According to hybrid DFT (HSE06), Ag2MgGeSe4 (Fmm2, No. 42) has an optical absorption threshold at 10 per micron of 2.707 eV, a reflectance R at λ = 589 nm of 21.44 %, a 589 nm refractive index of 2.706, an imaginary part of the refractive index at 589 nm of 0.213, a 193 nm refractive index of 2.405 and an imaginary part of the refractive index at 193 nm of 1.341.

At the hybrid DFT (HSE06) level, Cd3Hg2SSe4 (R3m, No. 160) shows a calculated lowest direct bandgap of 0.638 eV.

According to SevenNet-l3i5 (machine-learned potential), Ni2Pt3Fe (P1, No. 1) (ordered P1 structure) has a S-wave velocity of the polycrystalline material of 1.900 km/s and an elastic Debye temperature θD of 266.1 K.

At the PET-OMat-S (machine-learned potential) level, Al2Ir2Fe2MnTi (P-4m2, No. 115) (P-4m2-ordered, unlike-pair fraction 67%) shows a V/N of 13.1 Å^3/atom.